BLYP+D3(BJ)+SOC gives AgCdIrH6 (F-43m) (on the lattice of NaCdIrH6) a softest optical mode frequency at q = 0 (negative if unstable) of -377.6 cm^-1. HSE06 predicts that ZnLa2N2 (I4/mmm) (remark: doubtful: it includes the strain energy of another functional's geometry) has a heat of formation of -1.0 eV atom⁻¹. SG4 predicts that silver telluride (P63/mmc) has a softest optical mode frequency at q = 0 (negative if unstable) of 15.75 cm^-1. r2SCAN predicts that Ba3CaFe2O9 (P-3m1) (remark: not the ground state) has a highest Gamma-point phonon wavenumber of the calculated cell of 738.4 cm^-1 and a highest spin magnetic moment among all atomic sites of 2.426 Bohr magnetons. HSE06 gives CuRh3 (P4/mmm) an average DOS within approximately ±0.2 eV of the Fermi level of 0.709 states/eV per atom and a ⟨v_F⟩ of 5.039 10⁵ m/s. r2SCAN+D3(BJ)-ATM gives NaBC (P63/mmc) (-3% biaxial strain in the (0001) plane) a mean atomic volume of 9 Å3/atom. PBEsol+SOC gives Pd2PtCu (P4/mmm) a softest optical mode frequency at q = 0 (negative if unstable) of 104.5 cm^-1. r2SCAN gives KRbNa2ZrS3Se (Cm) (remark: doubtful: the cells may differ in a second way, such as a distortion that only some of them made, so their differences needn't come from the stated change) a mean atomic volume of 36 Å3/atom. SevenNet-0 (machine-learned potential) predicts that VNb6In (Pm-3) has a G_VRH of 42.62 GPa, an E_VRH of 116.8 GPa, a C11 of 231.1 GPa, a C12 of 108.8 GPa, a C44 of 33.34 GPa and a Poisson's ratio ν_H in the Hill approximation of 0.370. HSE06 gives 3R-copper aluminum oxide a calculated bandgap energy of 3.5 eV. PET-OMat-S (machine-learned potential) gives Z-phase TaCrN a heat of formation of -0.8 eV atom⁻¹. HISS+SOC gives ScCuS2 (P3m1) (remark: without LO-TO splitting) a highest Γ-point phonon frequency of 381 cm^-1.